Computed values

PET-OMAD-S (machine-learned potential) predicts that LaPt3Al2 (P6/mmm, No. 191) (under +4.5% shear between [0001] and [11-20]) (remark: without LO-TO splitting) has a highest zone-center phonon of 376 cm⁻¹. GGA-PBEsol gives Nb3TiC2Ge2 (P3m1) (remark: without LO-TO splitting) a highest zone-center phonon of 650 cm⁻¹. GGA-PBEsol predicts that ordered TiPdGe0.5Si0.5 (R3m, No. 160) (remark: without LO-TO splitting) has a highest zone-center phonon of 319 cm⁻¹. MACE-MPA-0 (machine-learned potential) gives Zr3IrAu2Zn3 (P-62m, No. 189) (remark: without LO-TO splitting) a highest zone-center phonon of 185 cm⁻¹. PET-OMat-S (machine-learned potential) predicts that SrHgCu2As2 (P-3m1, No. 164) (remark: without LO-TO splitting) has a highest zone-center phonon of 181 cm⁻¹. PET-OMAD-S+D3(BJ) (machine-learned potential) predicts that SnC (P42/mnm) (remark: without LO-TO splitting) has a highest zone-center phonon of 693 cm⁻¹. GGA-PBEsol gives GaBAsSb (P3m1) (remark: without LO-TO splitting) a highest zone-center phonon of 621 cm⁻¹. HSE06+D3(BJ) gives WVS3Te (P3m1, No. 156) (remark: without LO-TO splitting) a highest zone-center phonon of 460 cm⁻¹. GGA-PBEsol predicts that LaMgAsO (P4/nmm) (remark: without LO-TO splitting) has a highest zone-center phonon of 414 cm⁻¹. PET-OMat-S (machine-learned potential) predicts that Zr4RhGa (I422, No. 97) (remark: without LO-TO splitting) has a highest zone-center phonon of 237 cm⁻¹. GGA-PBEsol gives NiAg4Al5 (P4/mmm, No. 123) (remark: without LO-TO splitting) a highest zone-center phonon of 326 cm⁻¹. BEEF-vdW gives B5N2P2As (I-4m2, No. 119) (P = 5 GPa) (remark: without LO-TO splitting) a highest zone-center phonon of 936 cm⁻¹.